According to HSEsol, Br<sub>6</sub>HgLaTl [P312, no. 149] (external pressure of 1 GPa) (remark: without LO-TO splitting) has a highest Γ-point phonon frequency of 169 cm-1.

At the DFT-r2SCAN level, AlCaN<sub>3</sub>Sr<sub>2</sub> [P4/mmm, no. 123] shows a density of 3.668 g/cm³, an average nearest-neighbor distance ⟨d<sub>NN</sub>⟩ of 2.165 Å, a lattice parameter a of 3.717 Å, a cell parameter along the c axis of 9.314 Å and an average distance from the Al site to its 2 nearest neighbors of 1.746 Å.

At the AM05 level, MnCo2Pd [P4mm] (at 3 GPa) shows a D(E) averaged from about 0.2 eV below to about 0.2 eV above E<sub>F</sub> of 0.825 states/eV per atom, a Fermi-surface average of v<sub>F</sub> of 2.859 10⁵ m/s, a spin polarization near E<sub>F</sub> of -31.00 % and a maximum spin magnetic moment on a single atom of 3.362 Bohr magnetons.

According to SevenNet-l3i5 (machine-learned potential), BrClH<sub>2</sub>Na<sub>4</sub>O<sub>2</sub> [Pm, no. 6] has a transverse sound velocity v<sub>t</sub> of the polycrystalline aggregate of 1.970 km s⁻¹ and a θ<sub>D</sub> from the mean sound velocity of 256.4 K.